Compound; Case; Functional; Remark; Harmonic O–H bond-stretching wavenumber [cm⁻¹]; O–H bond distance [Å]; Bader charge of H [e]
interstitial H in amorphous In-Si-Zn oxide (In:Si:Zn = 3:1:2); charge +1, as a hydroxyl whose O is bonded to In at 2.07 Å, In at 2.10 Å, with the next O 1.59 Å from H; DFT-r2SCAN; "a learned potential made the glass; this method's wavenumbers just missed their lab check"; 2974; 1.002; 0.64